Computed values

## C (P63/mmc), graphitic lattice, [-12-10] shear loading on (10-10), otherwise stress-free
r2SCAN+rVV10 results
remark: past the first instability in r2SCAN+rVV10
distance between the C-C neighbours that the load stretches most (at 1.4% shear strain): 1.424 Å
distance between the C-C neighbours that the load stretches most (at 3.5% shear strain): 1.433 Å
distance between the C-C neighbours that the load stretches most (at 7% shear strain): 1.450 Å
distance between the C-C neighbours that the load stretches most (at 10.5% shear strain): 1.467 Å
distance between the C-C neighbours that the load stretches most (at 14% shear strain): 1.486 Å
distance between the C-C neighbours that the load stretches most (at 17.5% shear strain): 1.507 Å